Calculated properties

* Cs2KNp2O7 (space group P-1): r²SCAN+U E_f -2.75 eV/atom